DFT results

We ran GLLB-SC on ordered CuTa$_{0.5}$Nb$_{0.5}$O$_3$ (R3) (under 6 GPa) (remark: doubtful) and found that its reciprocal of the direction-averaged inverse hole effective mass is 2.733 m₀.

We ran r2SCAN meta-GGA on KBe$_2$BO$_3$F$_2$ (R32) (under 10 GPa) and found that its reciprocal of the direction-averaged inverse hole effective mass is 2.656 m₀.

When PbFCl-type yttrium oxide chloride (+3% (001) biaxial strain, out-of-plane dimension fixed) is calculated with DFT (PBEsol), the reciprocal of the direction-averaged inverse hole effective mass is 1.082 m₀, the strain-induced change in total energy is 18.42 meV per atom and the avg. in-plane stress (+ = tension) is 5.821 GPa.

When ordered Cd$_{0.25}$Mg$_{0.75}$O (Pm) is calculated with DFT (PBE), the reciprocal of the direction-averaged inverse hole effective mass is 1.238 m₀.

When cubic CaZrO3 (Pm-3m) (at 1.5 GPa) is calculated with r2SCAN meta-GGA (remark: doubtful), the reciprocal of the direction-averaged inverse hole effective mass is 1.282 m₀.

When alpha-cristobalite silicon(IV) oxide (P4$_1$2$_1$2) (+1.12% [110]/[001] shear strain) is calculated with DFT (PBEsol), the reciprocal of the direction-averaged inverse hole effective mass is 1.797 m₀, the strain-induced change in total energy is 0.422 meV per atom and the tangential stress is 0.796 GPa.

When ordered Mg$_{0.375}$Zn$_{0.625}$S$_{0.875}$Se$_{0.125}$ (P3m1) is calculated with DFT (PBEsol), the reciprocal of the direction-averaged inverse hole effective mass is 0.441 m₀.

When a sheet of Pb2SSe is calculated with LDA (VWN) (remark: doubtful), the reciprocal of the direction-averaged inverse hole effective mass is 0.158 m₀.